Within transition-state theory on rev-vdW-DF2//r²SCAN+rVV10, the reaction O-Co(iPr-amd)* + NH3 → O-Co(NH2)* + HiPr-amd (co-reactant's ligand exchange; following O-H* + Co(iPr-amd)2 → O-Co(iPr-amd)* + HiPr-amd; the grafted Co is bonded to one O and one OH of the surface; iPr-amd = N,N'-diisopropylacetamidinato) on hydroxylated α-cristobalite SiO2(101) with 4.9 single silanols per nm² (in-plane supercell area 1.63 nm²) (remark: r2SCAN+rVV10 missed its lab check on barriers; a barrierless path may exist; the products lie above the transition state; the reference surface isn't in its lowest form; the reference surface relaxed to a lower form) is found to have a log10[k(400 °C)/s⁻¹], starting from the adsorbed state of 8.2.

Within LDA on r²SCAN+rVV10 geometries, an MFM capacitor at V = 0 (film: Pca21 Hf0.5Zr0.5O2 (001), both electrodes: Mo (110)) (8 cation planes thick, ordered alloy, bcc Mo strained to fit the film, abrupt single-domain model, polarization relative to cubic fluorite, W replacing the metal in the top electrode's first plane, P pointing away from the top interface) (remark: not checked against measurements) is found to have an out-of-plane electric field E_z inside the film (negative if antiparallel to P) of 0.5 MV/cm.

the aqueous cleavage of the Si-O bond of Si(CF3)(OH)2-OSiH3 (a cluster model of a low-k film or a silane's monolayer) by HF (3 additional explicit H₂O, etchant at 1 mol L⁻¹, associative reaction path) was studied in ωB97M-V/SMD//B3LYP-D4 (remark: this method missed its lab check), where its contribution of the gas-phase electronic energy to Δ‡G at T = 25 °C equals -10.0 kJ/mol, its implicit-solvent correction to the activation free energy at 25 °C equals -20.1 kJ/mol, its zero-point correction to the Gibbs free energy barrier at 25 °C equals 4.4 kJ/mol, its thermal correction to ΔH‡ at 25 °C (ZPE not included) equals -1.7 kJ/mol and its entropic contribution (−TΔS‡) to the Gibbs free energy of activation at 25 °C equals 56.5 kJ/mol.

Within rev-vdW-DF2 on r²SCAN+rVV10 geometries, the reaction Te-O + H2O → Te-OH + H-O of one molecule with one Te-O bond in a-TeO2 (attack on Te bonded to 4 O, cleaving one typical 1.86 Å bond to O that bridges 2 Te at 156°) (remark: the same calculation in r2SCAN+rVV10 missed its lab check on reaction energies; a learned potential made the glass) is found to have a reaction energy relative to the gas-phase molecule and the pristine glass (negative = exothermic) of 0.23 eV.

The etch step (*Si)2(*SiH)SiF + HF(g) → (*Si)(*SiH)SiF2 + *SiH (HF breaking the Si-Si back bond; doped with P; P in place of a subsurface Si, two bonds from the site) on Si(100)-(2×1), with one H on each dimer atom (1.18 nm² cell) was studied in r²SCAN+rVV10 (remark: a state is metallic, and so sensitive to the k-mesh; for very heavy doping, and the dopant's effect is uncertain by about 0.1 eV), where its zero-point term in the energy of reaction, referenced to the separated reactants equals 0.02 eV.

Within optB86b-vdW on r²SCAN geometries, Sc migration by the vacancy mechanism in RhAl (Pm-3m) (on Al's site, paired with a vacancy of Al) (remark: the same calculation in r2SCAN missed its lab check) is found to have a Q at fixed vacancy concentration of 2.14 eV.

Br trapped at a vacancy of N in ZrN (Fm-3m) (Br next to 6 Zr and 12 N, including the vacancy's formation, Br taken from Br2 gas, removed N referred to the pure element) was studied in PBEsol on rescaled r²SCAN geometries (remark: not checked against measurements), where its solution energy without ZPE correction equals 6.11 eV and its solution energy with zero-point vibrational energy (ZPVE) evaluated at the r2SCAN level equals 6.15 eV.

Mg on Si's site in 4H-SiC (P63mc) (4H polytype, charge -1, nearly C3v symmetry, local vibrational mode: the 3rd highest of 4, mostly of atoms other than the defect's Mg, in a phonon gap) was studied in RPBE at r²SCAN's lattice (remark: its lab check passed, but had no case like this), where its harmonic vibrational frequency (96-site supercell, single k-point) equals 699 cm⁻¹.